First-principles data

Compound & Case & Theory & Remark & Mean Born effective charge of Sr along a [e] & Mean Born effective charge of Sr along b [e] & Mean Born effective charge of Sr along c [e] & Mean Born effective charge of Ca along a [e] & Mean Born effective charge of Ca along b [e] & Mean Born effective charge of Ca along c [e] \\
\hline
(110)-stacked superlattice of perovskite-structured SrTiO$_{3}$ and CaTiO$_{3}$ & 3 and 1 cation planes in turn, stress-free, space group Pnc2, pseudocubic axes a ≤ b & PBEsol on r2SCAN+rVV10 geometries & not checked against measurements & 2.52 & 2.52 & 2.58 & 2.53 & 2.53 & 2.56 \\